First-principles data

- C₃Si₂W (Imm2, #44), (010)-oriented surface, film 14.3 angstroms in thickness: PBEsol density of states within about 0.2 eV of the Fermi energy 0.322 states/eV per atom
- CoPtCu (P4mm), (110) surface, 7.6 Å film: r²SCAN+rVV10 density of states within about 0.2 eV of the Fermi energy 0.656 states/eV per atom, spin polarization ratio near the Fermi energy -39.29 %, maximum spin magnetic moment on a single atom 2.151 μB
- BaCuSe₃Sn (P2₁/m, #11), (001)-oriented surface, film 8.6 angstroms in thickness: r2SCAN density of states within about 0.2 eV of the Fermi energy 0.596 states/eV per atom
- AlMg₂Rh₂ (P4/mbm, #127), (100)-oriented surface, film 9.4 angstroms in thickness: LDA density of states within about 0.2 eV of the Fermi energy 0.454 states/eV per atom
- Al₃Zr₂ (P4/m, #83), (110)-oriented surface, film 9.4 angstroms in thickness: PBEsol density of states within about 0.2 eV of the Fermi energy 0.792 states/eV per atom
- CaSb₂Zn₂ (Amm2, #38): PBEsol density of states within about 0.2 eV of the Fermi energy 0.106 states/eV per atom
- vanadium(III) oxyfluoride (P4₁2₁2, #92), (001)-oriented surface, film 6.1 angstroms in thickness: WC density of states within about 0.2 eV of the Fermi energy 0.454 states/eV per atom, spin polarization ratio near the Fermi energy 100 %, maximum spin magnetic moment on a single atom 1.902 μB
- IrNi (I4₁/amd, #141): r2SCAN density of states within about 0.2 eV of the Fermi energy 1.068 states/eV per atom, ⟨v_F⟩ 3.522 10⁵ m/s